| Compound | Space group | Case | Functional | Remark | Result |
|---|---|---|---|---|---|
| ZnO | - | Pd_Zn defect, charge -1, spin 1/2, about Cs symmetry, nucleus: O with 3 Zn at 1.93 Å and 1 Pd at 2.31 Å, 2.31 Å from the atom with the most spin | HSE06 | - | isotropic ¹⁷O hyperfine constant A_iso -49.8 MHz; electron–nuclear dipolar coupling constant T for ¹⁷O (A∥ = A_iso + 2T) -11.4 MHz; ¹⁷O quadrupole coupling constant 1.48 MHz; η_Q 0.30; atomic spin population (Voronoi partitioning) 0.066 electrons; s-orbital spin population in the atom's PAW sphere 0.006 electrons |
| SiH3CH3 on Si-terminated tetragonal WSi2(112) in the presence of preadsorbed bromine (6.4 × 10¹⁴ atoms/cm²) | - | slab cell with a surface area of 1.24 nm² | r2SCAN+rVV10//rev-vdW-DF2 | the same calculation in rev-vdW-DF2 missed its lab check on clean surfaces; the surface itself rearranges; the layer has a lower arrangement that the search missed | adsorption energy (negative values indicate binding) -0.27 eV; ΔE_ads relative to the clean surface (positive = weaker adsorption) 0.04 eV |
| HfZrO4 | Pc | W_Hf–Y_Zr center, ordered alloy, lowest-energy configuration for each charge state | HSE06 | the supercell may bias an open shell's anisotropy; it may have changed its form; not checked against measurements | (+1/0) charge transition level above the VBM at +2% biaxial strain in the (001) plane 3.342 eV |
| c-In2O3 | - | Li_In defect, C2-symmetry In site, charge +1, N↑ − N↓ = 1 | HSE06 (partly with r2SCAN force constants) + T-matrix | not checked against measurements; the defect's scattering is probably a little low; a charged defect's resonance can depend on the cell's size; leaves out scattering by the defect's spin or reorientation; rough, as an atom is too loosely held to be harmonic | lowest phonon scattering resonance frequency (sharp or broad) from phase-shift analysis 3.0 THz |
| V2AlC | P6_3/mmc | vacancy-assisted indium migration, occupying the Al lattice site, associated with a missing Al atom | RPBE on r2SCAN geometries | the same calculation in r2SCAN missed its lab check; diffusion in real samples may be far faster | activation energy of diffusion with equilibrium vacancies, referenced to bulk Al 3.22 eV |
| AlN | - | Y_Al–V_N center, charge +3, atom: Al with 4 N at 1.83 to 2.10 Å and 3 Al at 2.60 Å, 2.7 Å from the defect | r2SCAN ΔSCF | such values missed their lab check, which had only other elements | Al 2p core-electron binding energy shift (ΔCEBE) relative to the pristine lattice 1.73 eV; initial-state contribution to the Al 2p core-level shift relative to the perfect crystal 1.75 eV; final-state term of the Al 2p CLS (referenced to the defect-free bulk) -0.02 eV |
| protonolysis channel of the gas-phase IrCl3 + CH3CH(CH3)OH reaction leading to Ir(CH3CH(CH3)O)Cl2 + HCl | - | - | collision-limit rate theory on r2SCAN-D4//ωB97X-D3(BJ) | the same calculation in ωB97M-V missed its lab check on rates; no saddle was found, and the real rate may be far lower; needs a change of spin, so may be far slower; the pair may be trapped as a complex; strong spin-orbit coupling is left out | decadic logarithm of an upper limit on the high-pressure rate constant k_∞ (cm³ molecule⁻¹ s⁻¹) on the singlet potential energy surface at 100 °C -14.3; decadic logarithm of an upper limit on the high-pressure rate constant k_∞ (cm³ molecule⁻¹ s⁻¹) on the singlet potential energy surface at 200 °C -13.8; decadic logarithm of an upper limit on the high-pressure rate constant k_∞ (cm³ molecule⁻¹ s⁻¹) on the singlet potential energy surface at 300 °C -13.5; decadic logarithm of an upper limit on the high-pressure rate constant k_∞ (cm³ molecule⁻¹ s⁻¹) on the singlet potential energy surface at 400 °C -13.3 |
| amorphous InGaZnO4 | - | O atom (bonded to 1 In, 1 Ga and 1 Zn; 3.06 Å from the defect) (the higher in shift of 2 such) at an O vacancy holding one H (charge -1; as H on metal; the missing O was bonded to 2 In and 2 Zn; nearest metals Zn at 1.8 Å, Zn at 2.0 Å, In at 2.1 Å, In at 2.6 Å and Zn at 3.8 Å) | r²SCAN | not checked against measurements; a learned potential made the glass; it may ionize in a larger cell; metals trap two of the electrons, and in HSE06 such forms are almost never as stable as charge +1; without the cell's charged background, about 0.2 eV higher per unit of positive charge; with the core hole its sign may differ | initial-state chemical shift of the O 1s binding energy from its mean in the defect-free film -0.11 eV; change in the atom's initial-state O 1s binding energy on introducing the defect 0.22 eV |